- Zn on Hf's site near the interface of amorphous HfO2 on amorphous InGa3Zn2O8, 0.9 Å into the amorphous HfO2 from interface 2, at a site bonded to 6 O: TASK (remark: one site in one model; the glass itself may hold the carrier; involves a charge at which the stack's own anions bond to each other; the same calculation in HSE06 missed its lab check) Fermi level above the amorphous InGa3Zn2O8 VBM at which charge states 0 and -2 have equal formation energy 0.62 eV
- N substituting for O near the a-Al2O3/a-InGa3Zn2O8 interface, 1.2 Å from interface 1 in a-Al2O3, coordinated by 2 Al and 1 Ga: TASK (remark: one site in one model; the glass itself may hold the carrier; the same calculation in HSE06 missed its lab check) Fermi level above the amorphous InGa3Zn2O8 VBM at which charge states 0 and -1 have equal formation energy 0.99 eV